Simulation summary

## MoWS2Te2, two-dimensional crystal
PBE0@PBE results
remark: doubtful
electron affinity χ: 4.10 eV

## Al2NP (P-4m2), (100) surface, 5.3 Å film
PBEsol+D3 results
electron affinity χ: 4.44 eV

## Mg5Zn2O7(100) slab (C2/m, monoclinic), 9.4 Å film
PBE+D3 results
electron affinity χ: 2.54 eV

## NaAgCl2 (P4/mmm), (110) surface, 11.0 Å film
DFT (LDA) results
electron affinity χ: 4.17 eV

## cristobalite-type germanium(IV) oxide(001) slab (P41212, tetragonal), 11.0 Å film
HSE03 results
electron affinity χ: 5.73 eV

## InAlN2(11-20) slab (R3m, rhombohedral), 6.7 Å film
PBEsol+D3 results
electron affinity χ: 4.26 eV

## alpha-gallium sesquioxide(0001) slab (R-3c, rhombohedral), 6.7 Å film
PBE0@PBE results
electron affinity χ: 3.25 eV
measured: Ga2O3 (C2/m): electron affinity 4 eV

## ZrGeO4 (zirconium orthogermanate) (Cmmm, orthorhombic), (010) face, 10.1 Å film
DFT-PBE results
electron affinity χ: 6.22 eV

## WSSe, V(S)× defect in a sheet, 36-atom cell
HSEsol results
remark: doubtful
electron affinity χ: 4.32 eV

## InGaPAs(11-20) slab (P3m1, trigonal), 8.1 Å film
DFT-PBEsol results
electron affinity χ: 3.82 eV

## HCdOCl (P63mc), (11-20) surface, 7.3 Å film
r2SCAN+rVV10 results
electron affinity χ: 3.89 eV

## HfSSe, two-dimensional crystal
DFT-HSE06 results
remark: doubtful
electron affinity χ: 4.81 eV